Computed values

Q: What does r2SCAN+D3(BJ) give for Zr₂SnS₂Se₄ in P3m1, no. 156?
A: The E_f is -1.27 eV atom⁻¹.